Computed values

rev-vdW-DF2 predicts that Ta(CH3)3Cl2* → Ta(CH3)3Cl* + Cl* on H-precovered, Al-terminated Al3Ta(110) (17.2 H/nm²) (1.4 nm² cell) (remark: the barrier may be too high, as the path starts above the reactants' lowest state; the surface itself rearranges; the layer rearranges into a higher form than its reference, and a lower one may exist; the search may have missed a lower arrangement of the layer; may include a further rebuilding of the surface) has a Ta-Cl distance in the transition state (breaking bond) of 3.21 Å, a magnitude of the transition state's imaginary frequency (rigid slab) of 36 cm-1, a net Bader charge on the adsorbate in the transition state of -0.30 e and a zero-point correction to the forward barrier of -0.03 eV.